## La4Ge3 (space group I-43d), Bi substituting for Ge, 1 in 12
hybrid DFT (HSE06) results
remark: doubtful
DOS near E$_F$ (about ±0.4 eV): 0.465 states/eV per atom

## SnGePbSi$_5$ (space group Cm, no. 8)
TPSS results
DOS near E$_F$ (about ±0.4 eV): 0.083 states/eV per atom